DFT results

Crystal	Space group	Case	Method	E<sub>surf</sub> [J/m^2]
Sr-Mg-Pd compound SrMg<sub>2</sub>Pd<sub>2</sub>	I4/mmm	(101) surface plane	DFT-r2SCAN	0.95